First-principles data

| Compound | Space group | System | Functional | Remark | Surface energy σ [J m-2] |
|---|---|---|---|---|---|
| (101) SnCa4P surface | P4/mmm | 4.1 Å film | r²SCAN+SOC | doubtful: it includes the strain energy of another functional's geometry | 0.5 |